| crystal | system | functional | remark | result |
|---|---|---|---|---|
| β-gallium oxide | vacancy–sulfur complex (V(Ga)–S(O)), charge -3, on the Ga site with 4 O at 1.84 to 1.87 Å, the Ga site with 4 O at 1.84 to 1.87 Å, the Ga site with 4 O at 1.84 to 1.87 Å and the O site with 3 Ga at 1.84 to 1.94 Å | DFT-r2SCAN | - | QTAIM charge of a single Ga atom 1.0 Å away from the defect centre 2.00 e; mean Bader charge on 3 O atoms at 1.6 Å from the defect centre -1.32 e; QTAIM charge of a single Ga atom 2.4 Å away from the defect centre 1.96 e; QTAIM charge of a single O atom 2.5 Å away from the defect centre -1.29 e; mean Bader charge on 2 O atoms at 2.6 Å from the defect centre -1.30 e; QTAIM charge of a single O atom 2.8 Å away from the defect centre -1.33 e |
| GaAs(110) (clean surface) | surface Ga atom (bonded to 3 As, and to N of the adsorbate; 0.4 Å below the adsorbate-free surface's top heavy atom) beside the adsorbed product of the step N2H4 → NHNH2* + H* (N2H4 dissociates at a bond to H), coverage 0.74 per nm² | r2SCAN on r2SCAN+rVV10 geometries | the product may have lower forms | ground-state q_Bader(Ga) 0.83 e; atoms-in-molecules (AIM) charge on Ga with the core vacancy present and its charge counted 0.79 e |